Computed values

* rhodium aluminide in Pm-3m, No. 221, Re impurity, chemical-potential range limited by precipitation of the pure elements or by vacancies forming spontaneously, without other compounds as competing phases: RPBE on r2SCAN geometries (remark: the same calculation in r2SCAN missed its lab check) activation energy for Rh-vacancy-mediated diffusion at equilibrium under Rh-rich conditions, referenced to the most stable site 5.79 eV, Q (V_Al mechanism, equilibrium, Rh-rich, from the most stable site) 3.71 eV, Q (V_Rh mechanism, equilibrium, Al-rich, from the most stable site) 4.21 eV, activation energy for Al-vacancy-mediated diffusion at equilibrium under Al-rich conditions, referenced to the most stable site 8.47 eV